First-principles data

Within r²SCAN, ScPtZn3 (Pm-3m) is found to have a calculated bandgap of 0.00 eV.
intermetallic Mg8Zn2Sn (C2/m, No. 12) was studied in r²SCAN, where its Zn-3d N(EF) per eV per Zn atom equals 0.005, its Sn-5s N(EF) per eV per Sn atom equals 0.034 and its Sn-5p N(EF) per eV per Sn atom equals 0.44.
Within r²SCAN, intermetallic TiNi4Pt (P6/mmm, No. 191) is found to have a L* of 85, a CIELAB a* of -1, a yellowness (b*) of 2 and a C*ab of 2.
Within r2SCAN+U, magnesium tin vanadium chloride (MgSnVCl6) (P-31c, No. 163) is found to have a Vzz(Mg) of 0.098 ×10²¹ V/m², an EFG asymmetry parameter η at the Mg site of 0.00, an absolute value of the nuclear quadrupole coupling constant of magnesium of 0.472 MHz, a highest Mg NQR frequency of 0.142 MHz, a Vzz(Sn) of -1.52 ×10²¹ V/m² and an EFG asymmetry parameter η at the Sn site of 0.00.
Within HSE06, LiCl·H2O (Cmcm) is found to have a calculated bandgap of 6.94 eV.
InTi4N3 (P63/mmc) was studied in HSE06, where its calculated bandgap equals 0.00 eV.
magnesium nickel silicide (MgNi6Si4) (P-6m2, No. 187) was studied in r²SCAN, where its position of the reflectivity dip equals 630 nm and its dip reflectance equals 46 %.
Within r²SCAN, intermetallic CrPd14Bi (P4/mmm, No. 123) is found to have a 3d orbital population per Cr atom (occupied states) of 4.7, a centre of gravity of the occupied Cr 3d states with respect to the Fermi energy of -1.74 eV, a 4d orbital population per Pd atom (occupied states) of 9.3, a centre of gravity of the occupied Pd 4d states with respect to the Fermi energy of -2.53 eV, a 6s orbital population per Bi atom (occupied states) of 1.6 and a centre of gravity of the occupied Bi 6s states with respect to the Fermi energy of -11.64 eV.
Within r2SCAN+rVV10, C21H12OS2 (P2/c, No. 13) is found to have a hull distance of 214 meV atom⁻¹, an energy of cohesion of 5.49 eV per atom and a ρ_calc of 1.56 g/cc.
Within r²SCAN, thallium zirconium fluoride (Tl3ZrF7) (R3m, No. 160) is found to have a band gap pressure coefficient of -63.3 meV/GPa, a calculated volume deformation potential of the band gap aV of 2.00 eV, a calculated aV (lowest direct gap) of 0.98 eV and a modulus of hydrostatic compression of 31.6 GPa.
Within r²SCAN, intermetallic SrPd3Zn9 (C2/m, No. 12) is found to have a ρλ product along the least favorable axis of 16.5 ×10⁻¹⁶ Ω m².
Within r²SCAN, intermetallic Ca2La2Ru (P4/mmm, No. 123) is found to have an unscreened plasma frequency of 2.72 eV, an RMS Fermi velocity of 3.74 ×10⁵ m/s, a product of electrical resistivity ρ and carrier mean free path λ of 27.3 ×10⁻¹⁶ Ω m², a lowest plasma frequency ωp of 2.49 eV, a maximum plasma energy ħω_p of 2.82 eV and a ρ × λ (best axis) of 25.4 ×10⁻¹⁶ Ω m².
cobalt ruthenium silicide (CoRuSi) (P4/nmm, No. 129) was studied in r²SCAN, where its 3d orbital population per Co atom (occupied states) equals 7.9, its centre of gravity of the occupied Co 3d states with respect to the Fermi energy equals -2.42 eV, its 4d orbital population per Ru atom (occupied states) equals 7.4, its centre of gravity of the occupied Ru 4d states with respect to the Fermi energy equals -2.80 eV, its 3p orbital population per Si atom (occupied states) equals 2.8 and its centre of gravity of the occupied Si 3p states with respect to the Fermi energy equals -4.53 eV.
intermetallic Zr2Bi (I4/mmm, No. 139) was studied in r²SCAN, where its 4d orbital population per Zr atom (occupied states) equals 3.2, its centre of gravity of the occupied Zr 4d states with respect to the Fermi energy equals -1.70 eV, its 6s orbital population per Bi atom (occupied states) equals 1.5, its centre of gravity of the occupied Bi 6s states with respect to the Fermi energy equals -11.91 eV, its 6p orbital population per Bi atom (occupied states) equals 3.6 and its centre of gravity of the occupied Bi 6p states with respect to the Fermi energy equals -3.68 eV.
Within r2SCAN+U, SrCr(AsO4)2 (C2/m, No. 12) is found to have a 3d orbital population per Cr atom (occupied states) of 3.9, a Cr 3d-band center vs. VBM (occupied states) of -3.01 eV, a 4s orbital population per As atom (occupied states) of 0.5, an As 4s-band center vs. VBM (occupied states) of -8.70 eV, a 4p orbital population per As atom (occupied states) of 1.2 and an As 4p-band center vs. VBM (occupied states) of -4.87 eV.
intermetallic La2Ga3 (Cmcm, No. 63) was studied in r²SCAN, where its average Bader charge of La equals 1.37 e and its average Bader charge of Ga equals -0.91 e.